Relaxed structures from a DFT study of these cases:
- a 2-atom Ti cluster on α-cristobalite SiO2(101) with 2.4 OSiMe3 and 2.4 OH per nm²
- a single Ti adatom on α-cristobalite SiO2(101) with 2.4 OSiMe3 and 2.4 OH per nm²
- a 3-atom Ti cluster on α-cristobalite SiO2(101) with 2.4 OSiMe3 and 2.4 OH per nm²
- a 4-atom Ti cluster on α-cristobalite SiO2(101) with 2.4 OSiMe3 and 2.4 OH per nm²
- a 5-atom Ti cluster on α-cristobalite SiO2(101) with 2.4 OSiMe3 and 2.4 OH per nm²
- a 6-atom Ti cluster on α-cristobalite SiO2(101) with 2.4 OSiMe3 and 2.4 OH per nm²

They can include metastable forms and reference structures, such as a clean host or a free molecule. Learned potentials proposed many of the starting structures, and made any amorphous part.

A slab (C12H48O64Si36Ti6, net moment 8 μB), relaxed in r2SCAN+rVV10 with the first 40 atoms held:
166
Lattice="12.8567 0 0 -2.0524 12.6918 0 0 0 30.6" pbc="T T F"
H 7.08 2.814 2
H 3.353 5.987 2
H -0.375 9.16 2
H 8.755 12.333 2
H 1.73 0.184 2.474
H 10.859 3.357 2.474
H 7.132 6.53 2.474
H 3.405 9.703 2.474
O 5.86 1.102 3.332
O 2.133 4.275 3.332
O 11.262 7.448 3.332
O 7.535 10.621 3.332
Si 6.589 2.542 3.355
Si 2.862 5.715 3.355
Si -0.866 8.888 3.355
Si 8.264 12.061 3.355
Si 2.254 0.294 3.843
O 9.266 0.518 3.774
Si 11.383 3.467 3.843
O 5.539 3.691 3.774
Si 7.656 6.64 3.843
O 1.812 6.864 3.774
Si 3.929 9.813 3.843
O 10.942 10.037 3.774
O 0 2.816 3.898
O 9.129 5.989 3.898
O 5.402 9.162 3.898
O 1.675 12.335 3.898
Si 5.232 0.017 4.345
O 2.383 1.84 4.29
Si 1.505 3.19 4.345
O 11.512 5.013 4.29
Si 10.634 6.363 4.345
O 7.785 8.186 4.29
Si 6.907 9.536 4.345
O 4.058 11.358 4.29
O 7.806 2.577 4.414
O 4.078 5.75 4.414
O 0.351 8.923 4.414
O 9.48 12.096 4.414
Si 9.108 1.723 4.841
Si 5.377 4.896 4.838
Si 1.647 8.069 4.836
O 10.413 2.673 4.864
O 6.683 5.846 4.864
O 2.955 9.017 4.867
Si 10.778 11.232 4.856
O -0.777 12.193 4.869
O 10.71 6.994 5.831
O 6.939 10.19 5.827
O 5.234 0.598 5.858
O 1.512 3.78 5.859
O 8.934 1.138 6.33
O 5.17 4.302 6.318
O 1.411 7.467 6.308
O 10.588 10.616 6.34
O 9.749 5 7.216
O 5.872 8.229 7.151
Si 10.316 6.51 7.319
Si 6.508 9.706 7.305
Si 4.846 0.204 7.382
O 0.616 1.862 7.431
Si 1.198 3.373 7.392
O 2.091 11.44 7.388
O 7.438 3.833 7.591
O 3.652 6.906 7.576
O 11.15 0.675 7.743
Si 5.928 4.366 7.742
Si 2.161 7.495 7.732
Si 9.614 1.17 7.792
O -0.108 10.031 7.79
Si -1.622 10.592 7.827
O 9.152 7.473 7.892
O 5.396 10.686 7.946
O 3.792 1.262 7.988
O 0.064 4.335 8.032
Si 8.894 4.083 8.244
Si 5.112 7.24 8.183
O 6.173 0.237 8.298
Si 12.631 0.841 8.346
O 2.526 3.511 8.294
O 5.963 5.877 8.323
O 11.59 6.577 8.305
O 2.243 8.997 8.335
O 7.787 9.705 8.282
O 9.624 2.656 8.431
Si 1.374 10.366 8.359
O -1.557 12.103 8.413
O 8.782 0.162 8.719
O 1.333 6.559 8.736
O 5.133 3.416 8.756
Si 8.98 8.777 8.842
O 10.341 9.653 8.787
Si 3.741 2.609 8.882
Si -0.03 5.709 8.889
Si 5.343 12.029 8.855
O 8.83 4.758 9.716
O 5.02 7.88 9.667
H 8.476 5.65 9.797
H 4.626 8.751 9.779
O 12.623 1.325 9.934
O 1.332 10.866 9.909
H 12.263 2.196 10.15
H 0.876 11.773 10.225
O 8.623 8.237 10.307
O 3.532 2.293 10.433
H -0.175 8.56 10.351
O 5.158 11.658 10.405
O -0.2 5.401 10.46
H 7.874 2.061 10.555
H 11.09 8.02 10.851
H 6.182 1.766 10.957
H 4.329 5.31 10.953
H 10.026 0.031 11.078
H 2.339 7.212 11.079
C -0.73 8.098 11.174
C 7.205 1.67 11.326
H 5.716 4.293 11.356
Ti 0.721 0.054 11.648
H 1.369 4.052 11.563
H 6.181 9.65 11.595
C 4.718 4.595 11.682
Si 0.045 6.498 11.711
Si 5.585 12.593 11.737
Si 3.622 3.102 11.881
H 5.687 7.995 11.948
Si 8.146 8.152 11.895
Ti 0.435 10.566 11.907
H 7.459 5.789 11.997
C 1.836 6.923 12.004
H 9.672 9.991 12.043
C 7.423 12.456 11.983
H 9.214 5.913 12.11
H -0.743 8.756 12.084
H 7.316 2.314 12.201
C 6.423 8.763 12.183
H 7.715 11.442 12.261
C 1.891 3.528 12.364
C 8.277 6.378 12.42
H 2.423 6.139 12.479
H 1.343 2.599 12.597
H 4.816 5.12 12.637
H 4.601 0.962 12.726
H 1.846 7.792 12.677
H 9.823 0.42 12.787
C 9.34 9.261 12.816
H 3.613 11.725 12.99
H 11.026 5.655 13.088
C 4.358 1.943 13.162
C -0.765 5.829 13.237
H 10.212 8.709 13.199
H 6.321 9.022 13.24
C 4.672 11.918 13.201
Ti 2.595 0.001 13.343
H 1.859 4.135 13.271
Ti 11.057 10.938 13.358
H 8.205 6.301 13.508
H 5.107 10.971 13.523
H 5.3 2.319 13.568
H -0.319 4.886 13.555
H 8.853 9.783 13.65
H 3.689 1.839 14.041
H 4.724 12.607 14.048
H -0.652 6.552 14.05
Ti 0.505 0.325 14.707
Ti 0.25 10.669 14.747

A slab (C12H48O64Si36Ti6, net moment 8 μB), relaxed in r2SCAN+rVV10 with the first 40 atoms held:
166
Lattice="12.8567 0 0 -2.0524 12.6918 0 0 0 30.6" pbc="T T F"
H 7.08 2.814 2
H 3.353 5.987 2
H -0.375 9.16 2
H 8.755 12.333 2
H 1.73 0.184 2.474
H 10.859 3.357 2.474
H 7.132 6.53 2.474
H 3.405 9.703 2.474
O 5.86 1.102 3.332
O 2.133 4.275 3.332
O 11.262 7.448 3.332
O 7.535 10.621 3.332
Si 6.589 2.542 3.355
Si 2.862 5.715 3.355
Si -0.866 8.888 3.355
Si 8.264 12.061 3.355
Si 2.254 0.294 3.843
O 9.266 0.518 3.774
Si 11.383 3.467 3.843
O 5.539 3.691 3.774
Si 7.656 6.64 3.843
O 1.812 6.864 3.774
Si 3.929 9.813 3.843
O 10.942 10.037 3.774
O 0 2.816 3.898
O 9.129 5.989 3.898
O 5.402 9.162 3.898
O 1.675 12.335 3.898
Si 5.232 0.017 4.345
O 2.383 1.84 4.29
Si 1.505 3.19 4.345
O 11.512 5.013 4.29
Si 10.634 6.363 4.345
O 7.785 8.186 4.29
Si 6.907 9.536 4.345
O 4.058 11.358 4.29
O 7.806 2.577 4.414
O 4.078 5.75 4.414
O 0.351 8.923 4.414
O 9.48 12.096 4.414
Si 9.107 1.725 4.835
Si 5.377 4.896 4.836
Si 1.647 8.069 4.837
O 10.413 2.672 4.865
O 6.683 5.846 4.864
O 2.956 9.016 4.865
Si 10.778 11.232 4.857
O -0.778 12.195 4.867
O 10.707 6.995 5.831
O 6.935 10.196 5.824
O 5.224 0.582 5.865
O 1.523 3.771 5.865
O 8.916 1.142 6.323
O 5.186 4.299 6.317
O 1.42 7.452 6.303
O 10.596 10.63 6.347
O 9.781 4.98 7.213
O 5.909 8.218 7.155
Si 10.351 6.49 7.32
Si 6.535 9.696 7.305
Si 4.876 0.169 7.398
O 0.677 1.822 7.426
Si 1.239 3.341 7.397
O 2.156 11.4 7.438
O 11.176 0.674 7.639
O 7.469 3.828 7.58
O 3.682 6.898 7.552
Si 5.958 4.364 7.732
Si 2.184 7.479 7.722
O -0.075 10.042 7.749
Si 9.641 1.158 7.759
Si -1.583 10.59 7.822
O 9.197 7.438 7.936
O 3.84 1.235 8.031
O 5.435 10.662 7.985
O 0.091 4.267 8.068
Si 8.924 4.066 8.237
Si 5.132 7.23 8.175
O 7.841 9.698 8.243
O 6.237 0.244 8.271
Si 12.631 0.826 8.307
O 2.568 3.481 8.297
O 5.995 5.872 8.32
O 11.646 6.536 8.275
O 2.253 8.964 8.34
O 9.652 2.635 8.425
Si 1.387 10.351 8.427
O -1.576 12.09 8.451
O 8.845 0.136 8.704
O 1.387 6.495 8.713
O 5.177 3.412 8.753
Si 9.022 8.777 8.835
O 10.383 9.641 8.782
Si 5.387 12.032 8.847
Si 3.793 2.597 8.891
Si 0.015 5.671 8.881
O 8.858 4.736 9.714
O 5.029 7.87 9.661
H 8.511 5.632 9.778
H 4.537 8.693 9.76
O 12.482 1.407 9.867
H 12.195 2.33 9.93
O 1.26 10.836 9.926
H -0.406 8.391 10.118
O 8.629 8.29 10.311
H 7.777 2.132 10.427
O 5.208 11.721 10.416
O 3.609 2.332 10.461
O -0.164 5.386 10.457
H 4.351 5.379 10.912
H 10.944 7.904 10.878
H 10.046 0.632 11.084
H 6.163 1.804 11.052
H 2.188 7.537 11.066
C -0.849 8.051 11.057
C 7.227 1.751 11.29
H 5.753 4.392 11.33
H 2.027 0.536 11.508
H 1.403 4.093 11.559
Ti 0.377 11.359 11.572
H 7.929 11.624 11.557
Si 7.743 0.005 11.686
C 4.752 4.687 11.656
Si 0.014 6.537 11.673
H 6.249 9.726 11.668
H -0.724 8.873 11.781
C 7.559 12.623 11.803
Ti 0.162 0.372 11.853
Si 3.676 3.185 11.874
H 5.771 8.053 11.929
Si 8.222 8.234 11.909
C 1.783 7.047 11.955
H 9.801 10.061 11.981
H 7.432 2.429 12.123
H 7.621 5.849 12.064
H 9.372 6.054 12.162
H 2.461 6.247 12.244
C 6.494 8.816 12.219
C 1.946 3.615 12.376
C 8.417 6.478 12.473
H 4.845 5.233 12.599
H 1.346 2.732 12.68
H 9.978 0.184 12.802
H 1.779 7.795 12.757
C 9.437 9.377 12.781
H 4.402 1.002 12.966
H 11.203 5.249 12.977
H 3.799 11.915 13.072
C 4.373 2.08 13.23
H 1.949 4.285 13.238
C -0.757 5.825 13.21
H 10.283 8.809 13.195
C 4.875 12.051 13.221
H 6.372 9.018 13.287
Ti -1.695 11.045 13.321
Ti 2.269 0.619 13.411
H 5.411 2.322 13.464
H 5.289 11.087 13.52
H 8.358 6.413 13.563
H 8.953 9.959 13.577
H -0.074 5.162 13.742
H -1.039 6.629 13.897
H 7.067 0.054 14.054
H 3.827 2.212 14.183
Ti 0.549 11.086 14.44
Ti 0.263 0.36 14.85

A slab (C12H48O64Si36Ti6), relaxed in r2SCAN+rVV10 with the first 40 atoms held:
166
Lattice="12.8567 0 0 -2.0524 12.6918 0 0 0 30.6" pbc="T T F"
H 7.08 2.814 2
H 3.353 5.987 2
H -0.375 9.16 2
H 8.755 12.333 2
H 1.73 0.184 2.474
H 10.859 3.357 2.474
H 7.132 6.53 2.474
H 3.405 9.703 2.474
O 5.86 1.102 3.332
O 2.133 4.275 3.332
O 11.262 7.448 3.332
O 7.535 10.621 3.332
Si 6.589 2.542 3.355
Si 2.862 5.715 3.355
Si -0.866 8.888 3.355
Si 8.264 12.061 3.355
Si 2.254 0.294 3.843
O 9.266 0.518 3.774
Si 11.383 3.467 3.843
O 5.539 3.691 3.774
Si 7.656 6.64 3.843
O 1.812 6.864 3.774
Si 3.929 9.813 3.843
O 10.942 10.037 3.774
O 0 2.816 3.898
O 9.129 5.989 3.898
O 5.402 9.162 3.898
O 1.675 12.335 3.898
Si 5.232 0.017 4.345
O 2.383 1.84 4.29
Si 1.505 3.19 4.345
O 11.512 5.013 4.29
Si 10.634 6.363 4.345
O 7.785 8.186 4.29
Si 6.907 9.536 4.345
O 4.058 11.358 4.29
O 7.806 2.577 4.414
O 4.078 5.75 4.414
O 0.351 8.923 4.414
O 9.48 12.096 4.414
Si 9.113 1.724 4.841
Si 1.648 8.066 4.836
Si 10.768 11.236 4.838
O 10.414 2.676 4.864
Si 5.376 4.898 4.853
O 6.689 5.838 4.861
O 2.952 9.02 4.864
O -0.777 12.184 4.872
O 10.717 6.997 5.826
O 5.295 0.623 5.852
O 1.479 3.754 5.874
O 6.959 10.127 5.852
O 8.998 1.126 6.336
O 1.434 7.43 6.292
O 10.438 10.65 6.305
O 5.155 4.356 6.354
O 9.67 5.004 7.161
O 2.047 11.425 7.167
Si 4.805 0.175 7.33
Si 10.269 6.5 7.29
O 5.896 8.181 7.278
Si 6.52 9.656 7.336
O 0.524 1.853 7.437
Si 1.126 3.366 7.404
O -0.178 9.995 7.454
O 7.358 3.871 7.685
O 3.63 6.972 7.706
Si 2.126 7.52 7.747
Si -1.663 10.543 7.718
Si 9.598 1.198 7.83
Si 5.842 4.415 7.819
O 9.091 7.477 7.815
O 3.739 1.241 7.903
O 5.413 10.704 7.884
O 11.114 0.645 7.96
O 0.014 4.341 8.06
Si 1.237 10.416 8.143
Si 8.848 4.12 8.243
O 2.442 3.457 8.332
O 11.507 6.559 8.315
O 2.107 9.053 8.272
O 7.786 9.714 8.35
O 6.046 0.135 8.376
Si 12.651 0.795 8.402
O 9.589 2.696 8.423
Si 5.063 7.318 8.401
O -1.546 12.029 8.395
O 5.85 5.881 8.493
O 8.668 0.247 8.729
O 1.269 6.573 8.719
O 10.369 9.6 8.731
O 5.043 3.39 8.773
Si 8.994 8.747 8.812
Si 5.306 12.004 8.817
Si 3.676 2.546 8.857
Si -0.091 5.729 8.91
O 0.924 11.114 9.55
O 8.866 4.818 9.706
H 8.472 5.694 9.784
O 4.941 8.095 9.774
O 0.063 1.133 9.994
H 0.535 8.41 10.219
H 0.02 2.029 10.345
O 8.757 8.159 10.286
O 3.436 2.104 10.384
O 5.29 11.555 10.398
H 7.856 2.111 10.473
O -0.257 5.475 10.49
H -1.139 8.45 10.648
H 8.118 11.732 10.824
Ti -0.461 12.06 10.786
Ti 4.112 9.573 10.859
H 4.391 5.009 11.022
H 6.271 1.585 11.05
H 2.537 6.138 11.062
C -0.138 8.328 11.097
Ti 1.466 10.141 11.238
H 10.281 0.722 11.305
C 7.338 1.609 11.29
H 3.082 11.105 11.488
H 1.238 3.898 11.574
H 5.644 3.917 11.599
C 7.78 12.454 11.572
Si 5.916 12.582 11.609
Si 0.192 6.609 11.677
H 6.701 9.829 11.683
C 4.634 4.283 11.799
Si 3.46 2.835 11.878
Si 8.394 8.066 11.888
H 7.391 5.827 11.984
C 2.032 6.497 11.959
H 5.95 8.25 12.02
H 2.002 0.512 12.129
H 9.147 5.691 12.091
H 7.467 2.223 12.186
H 2.421 7.505 12.17
H 9.917 9.923 12.182
C 1.714 3.278 12.337
C 6.79 8.908 12.261
C 8.29 6.288 12.403
H 1.14 2.359 12.469
Ti -0.799 9.955 12.507
H 8.2 12.155 12.536
H 4.503 0.71 12.638
H 4.648 4.816 12.754
H 2.318 5.861 12.794
H 10.64 8.331 12.805
C 9.759 8.99 12.777
C 4.165 1.635 13.144
H 11.034 6.136 13.094
Ti 0.856 11.893 13.103
C -0.739 6.088 13.208
H 1.073 9.939 13.188
Ti 3.03 10.483 13.234
H 1.678 3.831 13.277
H 6.729 9.158 13.322
C 5.264 12.03 13.273
H 5.33 10.937 13.384
H 4.224 12.373 13.413
H -0.487 5.055 13.461
H 8.208 6.228 13.492
H 5.043 2.028 13.663
H 9.492 9.269 13.797
H 3.425 1.401 13.925
H -0.457 6.719 14.057
H 5.848 12.478 14.083

A slab (C12H48O64Si36Ti6, net moment 4 μB), relaxed in r2SCAN+rVV10 with the first 40 atoms held:
166
Lattice="12.8567 0 0 -2.0524 12.6918 0 0 0 30.6" pbc="T T F"
H 7.08 2.814 2
H 3.353 5.987 2
H -0.375 9.16 2
H 8.755 12.333 2
H 1.73 0.184 2.474
H 10.859 3.357 2.474
H 7.132 6.53 2.474
H 3.405 9.703 2.474
O 5.86 1.102 3.332
O 2.133 4.275 3.332
O 11.262 7.448 3.332
O 7.535 10.621 3.332
Si 6.589 2.542 3.355
Si 2.862 5.715 3.355
Si -0.866 8.888 3.355
Si 8.264 12.061 3.355
Si 2.254 0.294 3.843
O 9.266 0.518 3.774
Si 11.383 3.467 3.843
O 5.539 3.691 3.774
Si 7.656 6.64 3.843
O 1.812 6.864 3.774
Si 3.929 9.813 3.843
O 10.942 10.037 3.774
O 0 2.816 3.898
O 9.129 5.989 3.898
O 5.402 9.162 3.898
O 1.675 12.335 3.898
Si 5.232 0.017 4.345
O 2.383 1.84 4.29
Si 1.505 3.19 4.345
O 11.512 5.013 4.29
Si 10.634 6.363 4.345
O 7.785 8.186 4.29
Si 6.907 9.536 4.345
O 4.058 11.358 4.29
O 7.806 2.577 4.414
O 4.078 5.75 4.414
O 0.351 8.923 4.414
O 9.48 12.096 4.414
Si 5.372 4.892 4.849
Si 1.648 8.073 4.831
Si 10.776 11.236 4.85
Si 9.106 1.719 4.854
O 10.408 2.675 4.867
O 6.686 5.835 4.867
O 2.96 9.015 4.865
O -0.773 12.186 4.864
O 5.29 0.635 5.837
O 10.703 6.972 5.84
O 7.009 10.144 5.836
O 1.468 3.794 5.854
O 5.134 4.322 6.342
O 1.399 7.506 6.311
O 10.553 10.635 6.329
O 8.915 1.165 6.362
O 9.558 5.074 7.236
O 5.838 8.223 7.182
O 1.976 11.463 7.171
Si 4.757 0.21 7.3
O 0.369 1.929 7.33
Si 10.216 6.563 7.316
Si 6.484 9.7 7.292
Si 1.028 3.401 7.368
O 3.58 6.976 7.671
O 5.344 10.752 7.731
O 3.686 1.298 7.812
O 7.278 3.829 7.762
Si 5.759 4.38 7.83
Si 2.096 7.591 7.757
O 9.078 7.599 7.8
O -0.182 10.074 7.806
Si -1.676 10.694 7.818
O 11.014 0.609 7.904
Si 9.508 1.153 7.869
O -0.031 4.467 7.981
Si 8.775 4.104 8.249
O 2.331 3.479 8.322
Si 5.05 7.294 8.254
O 2.19 9.106 8.328
Si 1.315 10.467 8.268
O 5.979 0.168 8.355
Si 12.527 0.93 8.418
O 5.827 5.886 8.418
O 11.426 6.609 8.377
O 7.67 9.729 8.388
O -1.578 12.207 8.364
O 9.512 2.679 8.485
O 1.202 6.703 8.743
O 8.565 0.219 8.782
Si 3.546 2.549 8.826
O 4.902 3.439 8.815
Si 8.952 8.841 8.837
O 10.262 9.783 8.785
Si 5.2 11.964 8.791
Si -0.124 5.799 8.895
O 4.998 7.991 9.713
O 1.374 11.136 9.749
O 8.866 4.698 9.787
H 4.71 8.908 9.793
O -0.219 1.598 9.861
H 0.912 11.971 9.884
H 8.636 5.604 10.032
O 5 11.276 10.234
O 3.259 1.97 10.295
O 8.766 8.209 10.304
O -0.227 5.552 10.488
H 0.134 8.745 10.456
H 11.912 1.683 10.588
H 11.364 8.253 10.923
H 5.222 0.942 10.961
H 2.579 7.058 10.995
H 6.9 1.51 11.147
Ti 9.706 3.117 11.098
H 8.825 11.153 11.167
H 1.136 3.943 11.269
C -0.457 8.302 11.262
C 6.112 0.883 11.584
H 4.228 4.594 11.619
H 6.149 9.349 11.576
Si 0.221 6.627 11.703
H 10.344 10.437 11.682
Si 4.697 11.859 11.77
H 7.006 12.34 11.807
Si 3.043 2.457 11.866
C 2.064 6.758 11.91
Si 8.54 8.775 11.864
C 9.276 10.487 11.909
H 0.627 2.369 11.97
C 1.353 3.208 12.043
H 2.603 10.604 12.026
H 6.361 7.672 12.05
H -0.402 8.988 12.112
H 5.354 3.362 12.167
C 6.723 8.689 12.224
C 4.335 3.731 12.283
H 2.51 5.831 12.268
H 2.139 0.329 12.644
H 5.902 1.31 12.566
H 3.978 9.658 12.617
C 3.542 10.659 12.585
C 6.34 12.054 12.642
H 9.318 6.589 12.71
H 2.265 7.526 12.664
Ti 10.208 1.212 12.843
Ti 11.669 3.398 12.829
H 3.888 0.303 12.888
C 3.005 0.935 12.94
H 9.174 10.959 12.893
H 1.308 3.659 13.044
C 9.404 7.633 13.041
H 11.314 5.562 13.133
H 10.463 7.863 13.141
H 6.744 11.18 13.144
H 4.215 4.089 13.309
C -0.507 5.943 13.28
H 6.515 8.947 13.265
H 8.282 0.189 13.372
Ti 9.17 3.519 13.466
H 3.318 10.958 13.612
H 0.111 5.177 13.772
H 2.86 1.224 13.987
H -0.612 6.723 14.038
H 8.953 7.703 14.034
Ti 12.477 1.239 14.286
Ti 10.634 2.331 15.178

A slab (C12H48O64Si36Ti6, net moment 2 μB), relaxed in r2SCAN+rVV10 with the first 40 atoms held:
166
Lattice="12.8567 0 0 -2.0524 12.6918 0 0 0 30.6" pbc="T T F"
H 7.08 2.814 2
H 3.353 5.987 2
H -0.375 9.16 2
H 8.755 12.333 2
H 1.73 0.184 2.474
H 10.859 3.357 2.474
H 7.132 6.53 2.474
H 3.405 9.703 2.474
O 5.86 1.102 3.332
O 2.133 4.275 3.332
O 11.262 7.448 3.332
O 7.535 10.621 3.332
Si 6.589 2.542 3.355
Si 2.862 5.715 3.355
Si -0.866 8.888 3.355
Si 8.264 12.061 3.355
Si 2.254 0.294 3.843
O 9.266 0.518 3.774
Si 11.383 3.467 3.843
O 5.539 3.691 3.774
Si 7.656 6.64 3.843
O 1.812 6.864 3.774
Si 3.929 9.813 3.843
O 10.942 10.037 3.774
O 0 2.816 3.898
O 9.129 5.989 3.898
O 5.402 9.162 3.898
O 1.675 12.335 3.898
Si 5.232 0.017 4.345
O 2.383 1.84 4.29
Si 1.505 3.19 4.345
O 11.512 5.013 4.29
Si 10.634 6.363 4.345
O 7.785 8.186 4.29
Si 6.907 9.536 4.345
O 4.058 11.358 4.29
O 7.806 2.577 4.414
O 4.078 5.75 4.414
O 0.351 8.923 4.414
O 9.48 12.096 4.414
Si 5.373 4.892 4.85
Si 1.648 8.073 4.831
Si 10.776 11.236 4.85
Si 9.106 1.72 4.854
O 10.408 2.675 4.867
O 6.685 5.836 4.867
O 2.959 9.015 4.865
O -0.773 12.187 4.864
O 5.289 0.635 5.838
O 10.705 6.978 5.836
O 7.007 10.144 5.836
O 1.467 3.791 5.856
O 5.136 4.321 6.343
O 1.399 7.504 6.31
O 10.553 10.633 6.328
O 8.915 1.171 6.364
O 9.558 5.074 7.219
O 5.829 8.231 7.186
O 1.974 11.47 7.177
Si 4.758 0.215 7.303
Si 10.214 6.564 7.31
Si 6.483 9.706 7.294
O 0.376 1.929 7.35
Si 1.031 3.404 7.372
O 3.577 6.971 7.673
O 5.351 10.764 7.737
O 3.69 1.304 7.817
O 7.28 3.831 7.766
Si 5.76 4.383 7.83
Si 2.094 7.591 7.757
O 9.072 7.594 7.794
O -0.181 10.072 7.807
Si -1.676 10.688 7.817
O 11.015 0.613 7.906
Si 9.511 1.161 7.87
O -0.03 4.47 7.981
Si 8.779 4.111 8.242
O 2.336 3.488 8.322
Si 5.047 7.295 8.255
O 2.194 9.107 8.324
Si 1.316 10.466 8.268
O 5.979 0.173 8.359
Si 12.528 0.923 8.427
O 5.831 5.89 8.414
O 11.421 6.61 8.372
O 7.672 9.729 8.387
O -1.578 12.2 8.364
O 9.52 2.688 8.486
O 1.198 6.709 8.745
O 8.566 0.235 8.789
Si 3.548 2.556 8.831
O 4.905 3.445 8.819
Si 8.95 8.836 8.832
O 10.264 9.773 8.782
Si 5.204 11.975 8.796
Si -0.127 5.803 8.894
O 4.991 7.985 9.717
O 8.881 4.72 9.773
H 4.698 8.899 9.801
O 1.373 11.128 9.753
O -0.224 1.564 9.883
H 0.903 11.958 9.894
H 8.619 5.616 10.018
O 5.01 11.289 10.241
O 3.255 1.98 10.299
O 8.759 8.198 10.297
O -0.242 5.552 10.483
H 0.119 8.736 10.47
H 11.883 1.682 10.573
H 11.346 8.248 10.927
H 5.226 0.957 10.958
H 2.555 7.054 11.013
H 6.907 1.518 11.14
Ti 9.719 3.136 11.088
H 8.786 11.153 11.138
H 1.113 3.942 11.304
C -0.477 8.294 11.271
C 6.115 0.897 11.581
H 4.214 4.605 11.62
H 6.142 9.36 11.567
H 10.322 10.452 11.63
Si 0.196 6.616 11.709
Si 4.695 11.871 11.774
H 6.992 12.405 11.847
Si 3.041 2.461 11.873
C 2.039 6.75 11.925
Si 8.53 8.78 11.852
C 9.258 10.495 11.876
H 0.632 2.356 11.988
H 6.347 7.681 12.041
H 2.597 10.62 12.021
C 1.345 3.198 12.064
H -0.425 8.978 12.123
H 5.349 3.377 12.156
C 6.713 8.697 12.214
C 4.329 3.742 12.282
H 2.485 5.822 12.282
H 2.164 0.32 12.647
H 5.907 1.331 12.559
H 3.967 9.669 12.611
C 3.534 10.672 12.582
H 9.313 6.602 12.716
H 2.235 7.515 12.683
C 6.328 12.071 12.666
H 3.914 0.321 12.9
C 3.02 0.939 12.944
Ti 11.646 3.336 12.946
H 9.171 10.974 12.857
Ti 10.176 1.232 12.955
C 9.394 7.648 13.041
H 1.304 3.635 13.07
H 11.297 5.512 13.123
H 10.45 7.882 13.148
H 6.748 11.19 13.141
H 4.217 4.098 13.31
C -0.536 5.923 13.282
H 6.508 8.956 13.255
H 8.242 0.177 13.422
Ti 9.115 3.525 13.518
H 3.308 10.967 13.609
H 0.104 5.181 13.777
H 2.86 1.227 13.989
H -0.675 6.702 14.035
H 8.935 7.722 14.03
Ti 12.374 1.188 14.548
Ti 10.549 2.478 15.24
